PBEsol+SOC run on NdAlSi2 [P-3m1] finished: density of states within about 0.4 eV of the Fermi level = 1.628 states/eV per atom, largest spin moment on one atom = 2.991 μB, largest orbital moment on one atom, in size = 2.193 μB
r2SCAN run on InAl₅N₅As [P3m1, trigonal] finished: density of states within about 0.4 eV of the Fermi level = 0.090 states/eV per atom
BEEF-vdW run on ordered CaMg₁.₅Zn₀.₅ [R-3m, rhombohedral], V_Mg⁰, supercell of 24 atoms finished: density of states within about 0.4 eV of the Fermi level = 0.678 states/eV per atom
HSE06 run on Ag3Ni3TeO8 [C2/m] finished: density of states within about 0.4 eV of the Fermi level = 0.093 states/eV per atom, largest spin moment on one atom = 1.708 μB
HSE06 run on Ta₆Zn₇ [R-3m, rhombohedral], Al_Zn (6-fold site), 3.57% Al doping finished: density of states within about 0.4 eV of the Fermi level = 0.356 states/eV per atom
HSE06 run on Zr₂NiAl₈ [P4/mmm, tetragonal], Zrᵢ⁰, supercell of 44 atoms finished: density of states within about 0.4 eV of the Fermi level = 0.309 states/eV per atom
r2SCAN run on TiAl3-type Pd₃In [I4/mmm, tetragonal], As_In, on 1 of 8 sublattice sites finished: density of states within about 0.4 eV of the Fermi level = 0.399 states/eV per atom
r2SCAN run on Sc₅Se₈ [C2/m, monoclinic], Scᵢ⁰, supercell of 26 atoms finished: density of states within about 0.4 eV of the Fermi level = 0.273 states/eV per atom
PBEsol run on ScAg2Zn [P4mm], neutral Sc vacancy, 32-atom cell finished: density of states within about 0.4 eV of the Fermi level = 0.574 states/eV per atom
PBEsol run on TaMoRu3Pt3 [P-6m2], Pd substituting for Pt, 1 in 9 finished: density of states within about 0.4 eV of the Fermi level = 0.624 states/eV per atom
r2SCAN run on AlB2-type VB2 [P6/mmm] finished: density of states within about 0.4 eV of the Fermi level = 0.374 states/eV per atom
SG4 run on La₂Rh₄InSn₃ [P-4m2, tetragonal], In_Sn⁰ (4-fold site), supercell of 30 atoms finished: density of states within about 0.4 eV of the Fermi level = 0.747 states/eV per atom
BEEF-vdW run on ordered Ta₂.₅Nb₀.₅Rh [P-4m2, tetragonal] finished: density of states within about 0.4 eV of the Fermi level = 0.730 states/eV per atom
HSE06 run on Ca₂Rh₂As [P-1, triclinic], Bi_As, on 1 of 6 sublattice sites finished: density of states within about 0.4 eV of the Fermi level = 0.222 states/eV per atom
r2SCAN run on MgAu₆Ag [P-6m2, hexagonal] finished: density of states within about 0.4 eV of the Fermi level = 0.289 states/eV per atom
PBEsol run on Ni3CuAl4 [Pmmm], Zn substituting for Al (next to 8 Ni), 1 in 16 finished: density of states within about 0.4 eV of the Fermi level = 0.346 states/eV per atom
HSE06 run on Y₈CP₃S₄ [R-3m, rhombohedral], B_S (site 1 of 2), on 1 of 8 sublattice sites finished: density of states within about 0.4 eV of the Fermi level = 0.157 states/eV per atom
HSE06 run on Co₂HfSi₂ [I4/mmm, tetragonal] finished: density of states within about 0.4 eV of the Fermi level = 0.288 states/eV per atom
HSE06 run on La₂Ag₃CuSn₄ [P-4m2, tetragonal], Sn_Ag⁰ (4-fold site), supercell of 30 atoms finished: density of states within about 0.4 eV of the Fermi level = 0.268 states/eV per atom
r2SCAN run on SrMgIn₃ [F222, orthorhombic] finished: density of states within about 0.4 eV of the Fermi level = 0.255 states/eV per atom, shear modulus (Hill average) = 28.82 GPa, Young's modulus (Hill average) = 70.43 GPa, Poisson's ratio (Hill average) = 0.222, longitudinal speed of sound in a polycrystal = 3.856 km/s, transverse speed of sound in a polycrystal = 2.305 km/s
r2SCAN run on ordered MoSe₁.₅Te₀.₅ [Pm, monoclinic], In_Mo (next to 2 Mo, 5 Se and 1 Te), on 1 of 8 sublattice sites finished: density of states within about 0.4 eV of the Fermi level = 0.297 states/eV per atom
rVV10 run on ordered Hf₀.₅Ti₀.₅S₁.₂₅Se₀.₇₅ [Pm, monoclinic], Cl_Se (site 1 of 3), on 1 of 6 sublattice sites finished: density of states within about 0.4 eV of the Fermi level = 0.413 states/eV per atom
r2SCAN+D3(BJ) run on CdI2-type TiTe₂ finished: density of states within about 0.4 eV of the Fermi level = 0.461 states/eV per atom
HSEsol run on Zr5BSn3 [P63/mcm] finished: density of states within about 0.4 eV of the Fermi level = 0.505 states/eV per atom
PBEsol run on MgZrAu₆ [C2/m, monoclinic], Ta_Zr, on 1 of 4 sublattice sites finished: density of states within about 0.4 eV of the Fermi level = 0.349 states/eV per atom
HSE06 run on Ru₉Ir₇ [P3m1, trigonal], Au_Ru (site 8 of 9), 11.1% Au doping finished: density of states within about 0.4 eV of the Fermi level = 0.694 states/eV per atom
r2SCAN run on Ru₂O₅ [C2/c, monoclinic], N_O (site 3 of 3), on 1 of 20 sublattice sites finished: density of states within about 0.4 eV of the Fermi level = 0.589 states/eV per atom
PBEsol run on SrLaRu₂Ge₂ [P4mm, tetragonal], Zn_Ge (site 1 of 2), on 1 of 8 sublattice sites finished: density of states within about 0.4 eV of the Fermi level = 0.644 states/eV per atom
r2SCAN run on Ca₃LaY₃Te₈ [R-3m, rhombohedral] finished: density of states within about 0.4 eV of the Fermi level = 0.328 states/eV per atom
HSE06 run on Co₂Ni₂Cu [P-3m1, trigonal] finished: density of states within about 0.4 eV of the Fermi level = 0.281 states/eV per atom, spin polarisation near the Fermi level = -24.51 %, largest spin moment on one atom = 2.206 μB
HISS run on Y₂Sc₄Ge₃O₂ [I4/mmm, tetragonal], Si_Ge (9-fold site), 8.33% Si doping finished: density of states within about 0.4 eV of the Fermi level = 0.400 states/eV per atom
r2SCAN+rVV10 run on Sc₃CoAl₅ [Amm2, orthorhombic], Coᵢ⁰, supercell of 36 atoms finished: density of states within about 0.4 eV of the Fermi level = 0.494 states/eV per atom